intermetallic Fe₂PtPd(110) surface (space group Pmmm) (t_film = 4.4 Å) was studied in EAM (force field), where its surface energy per unit area equals 2.02 J/m².
Within SevenNet-l3i5 (machine-learned potential), the (11-20) surface of MgZn2Se3 (space group P3m1) (4.1 Å film) is found to have a surface energy per unit area of 0.30 J/m².
Within DFT (PBEsol), anhydrite-type NaO₄Cl(001) surface (t_film = 7.1 Å) is found to have a surface energy per unit area of 0.10 J/m².
The (101̄0) facet of gallium aluminum nitride (Ga₅AlN₆) (space group P31m) (t_film = 14.3 Å) was studied in vdW-DF-C09 (remark: doubtful: it includes the strain energy of another functional's geometry), where its surface energy per unit area equals 2.14 J/m².
Within DFT (r2SCAN), the (001) surface of Hf2Ag (space group I4/mmm) (17.7 Å film) (remark: doubtful: it includes the strain energy of another functional's geometry) is found to have a surface energy per unit area of 3.06 J/m².
Within PET-OMAD-S (machine-learned potential), rock-salt zirconium monocarbide(110) surface (t_film = 8.3 Å) is found to have a surface energy per unit area of 3.45 J/m². Experimentally, ZrC (Fm-3m) has a mean surface energy of 0.9 J/m².
Within DFT (PBEsol), MoGeSi(110) surface (space group I4mm) (t_film = 7.0 Å) (remark: doubtful: it includes the strain energy of another functional's geometry) is found to have a surface energy per unit area of 2.15 J/m².
The (10-10) surface of wurtzite GaSb (space group P63mc) (14.9 Å film) was studied in DFT (PBEsol), where its surface energy per unit area equals 0.47 J/m².
Within MACE-MPA-0 (machine-learned potential), the (001) surface of Ta3Nb2 (space group C2/m) (5.1 Å film) is found to have a surface energy per unit area of 2.27 J/m².
Within DFT (r2SCAN), intermetallic AuLiGa(110) surface (space group F4̄3m) (t_film = 14.9 Å) is found to have a surface energy per unit area of 0.68 J/m².
Within MACE-MPA-0 (machine-learned potential), intermetallic TiNiCu(110) surface (space group I4mm) (t_film = 6.6 Å) is found to have a surface energy per unit area of 1.70 J/m².
The (010) surface of Sc2InGaN4 (space group P21/m) (6.3 Å film) was studied in DFT (r2SCAN) (remark: doubtful: it includes the strain energy of another functional's geometry), where its surface energy per unit area equals 2.10 J/m².